{"compound": "Ca1 Ni2 Sb2 Zr1(11-20) surface", "space_group": "R3m", "system": "4.3 Å film", "method": "DFT-PBEsol", "ionization energy [eV]": 3.56}
{"compound": "Al5PAsSb3", "space_group": "Imm2", "system": "(010) surface, 6.3 Å film", "method": "hybrid DFT (HSE06)", "ionization energy [eV]": 5.23}
{"compound": "Ca4 F2 O3(110) surface", "space_group": "C2/m", "system": "12.6 Å film", "method": "DFT (r2SCAN)", "ionization energy [eV]": 4.02}
{"compound": "As1 Be1 Li1(11-20) surface", "space_group": "P6_3mc", "system": "7.7 Å film", "method": "r2SCAN+D4", "ionization energy [eV]": 4.12}
{"compound": "N2 O1 Zr2(100) surface", "space_group": "I4/mmm", "system": "10.0 Å film", "method": "DFT (LDA)", "ionization energy [eV]": 4.99}
{"compound": "Ca1 Ge1 Mg1(001) surface", "space_group": "Pnma", "system": "4.1 Å film", "method": "DFT (LDA)", "ionization energy [eV]": 2.72}
{"compound": "H2 S2 Se1 Th2", "system": "As dopant on a Se site (As_Se) in a sheet, 1 in 4", "method": "optB86b-vdW", "ionization energy [eV]": 6.93}
{"compound": "Li4BaAs2", "space_group": "R-3m", "system": "(10-11) surface, 11.4 Å film", "method": "LAK", "ionization energy [eV]": 3.28}
{"compound": "wolframite InTaO4", "space_group": "P2/c", "system": "(001) surface, 7.8 Å film", "method": "DFT (LDA)", "ionization energy [eV]": 6.93}
{"compound": "La1 N2 O1 Ta1(110) surface", "space_group": "Pmc2_1", "system": "9.9 Å film", "method": "DFT-PBEsol", "ionization energy [eV]": 5.64}
{"compound": "Ca1 Mg2 O8 P2(10-11) surface", "space_group": "P-3", "system": "11.5 Å film", "method": "hybrid DFT (HSE06)", "ionization energy [eV]": 7.77}
{"compound": "Bi1 Ir1 S1(100) surface", "space_group": "Pca2_1", "system": "12.3 Å film", "method": "DFT (r2SCAN)", "ionization energy [eV]": 4.68}
{"compound": "GaAlPSb", "space_group": "Cm", "system": "(010) surface, 4.1 Å film", "method": "hybrid DFT (HSE06)", "ionization energy [eV]": 5.81}
{"compound": "Fe2Nb2O7", "space_group": "C2/m", "system": "(010) surface, 8.1 Å film", "method": "DFT (r2SCAN)", "ionization energy [eV]": 4.85}
{"compound": "H1 O1 S1 Y1(010) surface", "space_group": "P2_1/m", "system": "5.8 Å film", "method": "hybrid DFT (HSE06)", "ionization energy [eV]": 5.43}
{"compound": "Ga2PSb", "space_group": "P3m1", "system": "(11-20) surface, 8.1 Å film", "method": "hybrid DFT (HSE06)", "ionization energy [eV]": 5.26}